Simulation summary

Within r2SCAN, CaMgV₄O₁₀ [Amm2, #38] is found to have a net moment of 0.2 μB/atom.